Task: estimate the r2SCAN+U result for MgCr2SiO6 [P-1, triclinic].
Answer: density 4.21 g/cm³ and energy above competing phases 107 meV/atom

Q: What does DFT-PBE give for CsZn2F5 [P-62m, hexagonal]?
A: The density is 4.34 g/cm³, the energy above competing phases is 34 meV/atom and the cohesive energy is 3.49 eV/atom.

Task: estimate the r2SCAN+rVV10 result for IrTe6I3 [R-3c, rhombohedral].
Answer: density 6.45 g/cm³, energy above competing phases -23 meV/atom and cohesive energy 2.91 eV/atom

Q: What does r2SCAN+rVV10 give for TlAgTe [P2_13, cubic]?
A: The density is 8.04 g/cm³ and the cohesive energy is 2.85 eV/atom.

Q: What does DFT (r2SCAN) give for Ni5Sb2 [C2/m, monoclinic]?
A: The density is 9.58 g/cm³, the energy above competing phases is 21 meV/atom, the cohesive energy is 4.18 eV/atom and the states at Fermi level is 0.73 per eV per atom.

Task: estimate the DFT (r2SCAN) result for Mn3NiSb2 [P4/nmm, tetragonal].
Answer: density 7.23 g/cm³, energy above competing phases 63 meV/atom, cohesive energy 3.45 eV/atom and states at Fermi level 0.40 per eV per atom

Q: What does DFT (r2SCAN) give for NiAl3 [Pnma, orthorhombic]?
A: The density is 4.05 g/cm³, the cohesive energy is 4.27 eV/atom and the states at Fermi level is 0.264 per eV per atom.
As measured, it has a density of 3.957 g/cm³ (X-ray).

Task: estimate the DFT (r2SCAN) result for CaBe3O4 [Ama2, orthorhombic].
Answer: density 2.83 g/cm³ and cohesive energy 6.08 eV/atom

Q: What does DFT (r2SCAN) give for Sr2Ni3Sn3O12 [C2, monoclinic]?
A: The density is 5.26 g/cm³, the energy above competing phases is 80 meV/atom and the cohesive energy is 4.91 eV/atom.

Task: estimate the DFT (r2SCAN) result for CaAu [Pm-3m, cubic].
Answer: density 8.40 g/cm³, cohesive energy 3.57 eV/atom and states at Fermi level 0.66 per eV per atom

Q: What does DFT (r2SCAN) give for TiRh4Al3 [I4/mmm, tetragonal]?
A: The density is 8.24 g/cm³, the energy above competing phases is 13 meV/atom, the cohesive energy is 5.76 eV/atom and the states at Fermi level is 0.55 per eV per atom.

Q: What does vdW-DF3-opt2 give for MgGa2S4 [I-4, tetragonal]?
A: The density is 3.15 g/cm³ and the energy above competing phases is 10 meV/atom.

Task: estimate the DFT (r2SCAN) result for Ca3(SO4)2(TeO3) [P1].
Answer: density 2.92 g/cm³, energy above competing phases 53 meV/atom and cohesive energy 4.95 eV/atom

Q: What does DFT (r2SCAN) give for Fe5Rh3 [Im-3m, cubic]?
A: The density is 9.35 g/cm³, the energy above competing phases is -5 meV/atom, the cohesive energy is 5.17 eV/atom and the states at Fermi level is 0.27 per eV per atom.

Q: What does DFT (r2SCAN) give for B1 LaBi (without spin polarization)?
A: The density is 7.82 g/cm³, the cohesive energy is 4.42 eV/atom and the states at Fermi level is 0.066 per eV per atom.

Q: What does r2SCAN+rVV10 give for LiCuTiBr6 [P1, triclinic]?
A: The density is 4.41 g/cm³, the energy above competing phases is 6 meV/atom and the cohesive energy is 3.37 eV/atom.

Q: What does DFT (r2SCAN) give for Sr3NiPtO6 [R-3c]?
A: The density is 6.86 g/cm³, the energy above competing phases is -3 meV/atom and the cohesive energy is 5.12 eV/atom.

Q: What does r2SCAN+rVV10 give for chursinite (Hg3AsO4)?
A: The density is 9.18 g/cm³, the energy above competing phases is -16 meV/atom and the cohesive energy is 2.94 eV/atom.

Task: estimate the DFT (r2SCAN) result for EuF3 [P63/m].
Answer: density 6.04 g/cm³, energy above competing phases 26 meV/atom and cohesive energy 5.17 eV/atom
Measurements on EuF3 (Pnma) find a density of 6.7 g/cm³ (298 K).

Task: estimate the DFT (r2SCAN) result for Ru3ZnSi2 [P4/mmm, tetragonal].
Answer: density 9.26 g/cm³, energy above competing phases 2 meV/atom, cohesive energy 5.45 eV/atom and states at Fermi level 0.66 per eV per atom

Q: What does rev-vdW-DF2 give for BeSnF4 [P2_1/m, monoclinic]?
A: The density is 3.90 g/cm³.

Q: What does r2SCAN+U give for RbMgVCl6 [P312, trigonal]?
A: The density is 2.39 g/cm³ and the energy above competing phases is 8 meV/atom.

Task: estimate the r2SCAN+rVV10 result for CrCl [C2/m].
Answer: density 3.73 g/cm³ and cohesive energy 3.37 eV/atom

Q: What does DFT (r2SCAN) give for CoAsS [Pmn2_1, orthorhombic]?
A: The density is 6.25 g/cm³, the energy above competing phases is -68 meV/atom and the cohesive energy is 4.00 eV/atom.
When CoAsS (cobaltite, Pca21) is measured, the density is 6.1 g/cm³ (average for natural mineral samples).